Computed values

When rhombohedral In5N2PAs2 in R3m ((0001) plane strained biaxially by +2.4%, remaining dimensions unchanged) is calculated with PET-OMAD-S (machine-learned potential) (remark: without LO-TO splitting), the maximum zone-center phonon frequency (no LO-TO splitting) is 501 cm-1.